{"compound": "HfSi", "space_group": "P63/mmc", "method": "GGA-PBE", "lattice parameter a [angstrom]": 3.743, "lattice parameter c [angstrom]": 6.656, "mass per unit volume [g/cm^3]": 8.494, "avg. NN distance rNN [angstrom]": 2.728, "min. internuclear distance [angstrom]": 2.728, "experiment": "HfSi (FeB type, Pnma): density 10.27 g/cm³"}
{"compound": "ordered Zr0.5Ti0.5N", "space_group": "P-6m2", "system": "Hf replacing Ti, 25% Hf doping", "method": "GGA-PBEsol", "lattice parameter a [angstrom]": 3.072, "lattice parameter c [angstrom]": 5.303, "⟨dNN⟩ (dopant site, 6-fold coordination) [angstrom]": 2.206, "lattice volume change on a per-atom basis [%]": 2.663}
{"compound": "ordered In0.5Al0.5Sb", "space_group": "P-4m2", "method": "LDA", "lattice parameter a [angstrom]": 4.454, "lattice parameter c [angstrom]": 6.270}
{"compound": "MnFeNi6", "space_group": "Fm-3m", "method": "GGA-PBEsol", "lattice parameter a [angstrom]": 7.001}